GaSb [No. 216], Sb-site C at the 30° Ga-core Shockley partial, Burgers vector 1/6⟨112⟩, line along ⟨110⟩, glide plane (111), core structure: glide set, with its core atoms paired along the line, one defect per 17.3 Å of line by DFT (r2SCAN) (remark: this method missed its lab check in Si; includes the potential of a charged line, which depends on the cell) -> binding energy to the dislocation (positive if they attract, Fermi level 0.09 eV above the valence band) 0.29 eV, binding energy to the dislocation (positive if they attract, Fermi level 0.36 eV above the valence band) 0.29 eV